Calculated properties

| compound | system | functional | remark | intrinsic Ec from the steepest slope of the path (forward) [MV/cm] | intrinsic coercive field from max. dE/dP along the path, backward switching [MV/cm] |
|---|---|---|---|---|---|
| (Ca, Zr)-codoped w-AlN with Ca on 8.33% and Zr on 8.33% of cation sites | Al₄₀Ca₄Zr₄N₄₈ SQS (one configuration), (0001) film strained biaxially by +3%, homogeneous +P to -P or reverse switching through the layered hexagonal structure | PBEsol | the same calculation in r2SCAN+rVV10 missed its lab check; real films switch at far lower fields | 15.8 | 15.4 |